Simulation summary

AM05 run on L10 PtFe(1 1 0) slab, 3.8-Å-thick slab finished: workfunction = 4.86 eV
r2SCAN+SOC run on ThAgPO, (100) thin film, about 8 Å thick, orientation given in the ordered crystal's axes, with zirconium in place of the outermost thorium finished: computed E_g^dir = 0.413 eV